PBE gives ZrHfS<sub>2</sub>Se<sub>2</sub> (Cm) (ε_[001] = +2.25%, uniaxial) a hole effective mass m<sub>h</sub>* harmonically averaged over directions of 0.316 m_0.